rock salt-type calcium oxide (001)–chromium (110) interface | r²SCAN+rVV10 | spacing: 2.59 Å
Rh(111) on SrF2(111) (fluorite structure) | r²SCAN+rVV10 | spacing: 2.38 Å